First-principles data

formula & space group & case & method & remark & result \\
\hline
BaB2Se4 & Cc & B vacancy, site 4a at 0.31 0.14 0.59 & HSE06 & - & (2-/-) charge transition level above the VBM 2.24 eV; (2-/-) charge transition level below the CBM 0.68 eV; (3-/2-) charge transition level above the VBM 2.28 eV; (3-/2-) charge transition level below the CBM 0.65 eV \\
SrMgSi & Pnma, No. 62 & Tm dopant on a Sr site & r2SCAN with HSE06 band edges & 4f levels left out & (0/+) charge transition level above the VBM 0.35 eV; donor ionization energy (0/+) 0.01 eV \\
Ga$_4$SnSb$_2$Se & I$\bar{4}$2m, No. 121 & O dopant on a Sb site & r2SCAN+rVV10 with HSE06 band edges & - & (-/+) charge transition level above the VBM 0.15 eV; (-/+) charge transition level below the CBM 0.52 eV \\
baddeleyite (ZrO$_2$) & - & Si dopant on an O site, site 4e at 0.43 0.17 0.66 & HSE06 & further charges may be stable & (2+/4+) charge transition level above the VBM 3.39 eV; (2+/4+) charge transition level below the CBM 1.86 eV; (0/2+) charge transition level above the VBM 4.32 eV; (0/2+) charge transition level below the CBM 0.94 eV; (2-/0) charge transition level above the VBM 4.67 eV; (2-/0) charge transition level below the CBM 0.59 eV \\